{"formula": "Nb2Pd9Sb", "sg": "P4/mmm", "case": "neutral C interstitial, 24-atom cell, from the pure elements", "xc": "r²SCAN", "defect formation energy [eV]": 1.6}
{"formula": "Y3Ru3Zn8", "sg": "C2/m", "case": "neutral Ru interstitial, 28-atom cell, from the pure elements", "xc": "PET-MAD-S 1.6 (machine-learned potential)", "defect formation energy [eV]": 0.4}